Calculated properties

Q: What does r2SCAN+rVV10 give for the band of the bend of SiH bonded to Cl and two Si (the higher in wavenumber of 2 such; one mode per cell) at the reacting site before the step Cl* + H* → HCl(g) (with one atom from each of two neighbouring top atoms that aren't dimerised (SiH-Cl and GeH-H); each site atom also has an outer H) on otherwise H-covered Si(001)-2×1 (2.4 nm² cell) (remark: not checked against measurements)?
A: The infrared intensity (per cell, field normal to the surface) is 16 km/mol.

Task: estimate the DFT-PBEsol result for the band of the O-H stretch of weakly hydrogen-bonded OH bonded to Si (the lower in wavenumber of 2 such; 2 modes per cell) at the reacting site before the step O-H* + SiMe3(NMe2) → O-SiMe3* + HNMe2 on α-cristobalite SiO2(101) with 4.9 single silanols per nm² (1.6 nm² cell) (remark: not checked against measurements; rough, from few k-points).
Answer: infrared intensity (per cell, summed over both in-plane directions) 1100 km/mol

Task: estimate the DFT-PBEsol result for the band of the bend of OH bonded to Si (2 modes per cell) at the reacting site before the step O-H* + SiMe3(NMe2) → O-SiMe3* + HNMe2 on β-phase Si3N4 (0001) surface with areal densities of 6.0 OH/nm² and 6.0 NH/nm² (slab model with a cell area of 1.5 nm²) (remark: not checked against measurements).
Answer: infrared intensity (per cell, field normal to the surface) 53 km/mol

Task: estimate the rev-vdW-DF2 result for the band of the bend of CH bonded to two C and Ru (the 2nd highest in wavenumber of 6 such; one mode per cell) at the reacting site after the step O-H* + RuCp2 → O-Ru(C5H5)* + CpH on hydroxylated (-111) surface of monoclinic HfO2 with 2.3 terminal OH/nm² and 2.3 bridging OH/nm² (slab model with a cell area of 1.3 nm²) (remark: not checked against measurements; the product may have lower forms).
Answer: infrared intensity (per cell, field normal to the surface) 0.0 km/mol

Task: estimate the DFT-PBEsol result for the band of the C-C stretch of CH3 bonded to C (the lower in wavenumber of 2 such; 2 modes per cell) at the reacting site before the step O-SiH2(NEt2)* + H2O → O-SiH2(OH)* + HNEt2 (earlier: SiH2(NEt2)2 binds at O-H and loses NEt2 as HNEt2) on amorphous InGaZnO4 with 6.9 OH per nm² (1.2 nm² cell) (remark: not checked against measurements; one small patch, and a learned potential made the glass; rough, from few k-points).
Answer: infrared intensity (per cell, summed over both in-plane directions) 430 km/mol

Task: estimate the DFT-PBEsol result for the band of the W-F stretch of F bonded to Ru and W (the higher in wavenumber of 2 such; one mode per cell) at the reacting site after the step WF6 → WF5* + F* on uncovered (0001) face of ruthenium (slab model with a cell area of 1.0 nm²) (remark: not checked against measurements; the product may have lower forms).
Answer: infrared intensity (per cell, field normal to the surface) 0.0 km/mol

Q: What does DFT-PBEsol give for the band of the Al-N stretch of N bonded to Al and two C (mixed with the motion of the slab's own bonds; symmetric N-C stretch of CH3 bonded to N; one mode per cell) at the reacting site after the step SiMe2(NMe2)2 → SiMe2(NMe2)* + NMe2* on bare α-Al2O3(0001) (1.4 nm² cell) (remark: not checked against measurements; other bonds also changed, which the equation doesn't show; the product may have lower forms; less sure, as it couples to atoms that were held; rough, from few k-points)?
A: The infrared intensity (per cell, summed over both in-plane directions) is 30 km/mol.